## BaAg12 [I4/mmm, No. 139]
r²SCAN results
absorption of a small sphere in water (400 to 700 nm): 40 μm²/μm³
absorption of a small sphere in water (700 to 1350 nm): 2.4 μm²/μm³

## La3NiAu3 [Imm2, No. 44]
r²SCAN results
absorption of a small sphere in water (400 to 700 nm): 24 μm²/μm³
absorption of a small sphere in water (700 to 1350 nm): 5.7 μm²/μm³